single Y atom adsorbed on Co(0001)
functional: RPBE
remark: the same calculation in r2SCAN+rVV10 missed its lab check on metal adatoms
adsorption energy relative to the free atom (negative = bound): -4.576 eV